First-principles data

compound & space group & functional & elastic modulus c$_{11}$ [GPa] & elastic modulus c$_{12}$ [GPa] & elastic modulus c$_{13}$ [GPa] & elastic modulus c$_{33}$ [GPa] & elastic modulus c$_{44}$ [GPa] & elastic modulus c$_{66}$ [GPa] \\
\hline
Li$_{6}$FeCl$_{8}$ & I4/mmm & r2SCAN+U & 59.9 & 13.1 & 19.8 & 51.5 & 22.8 & 1.3 \\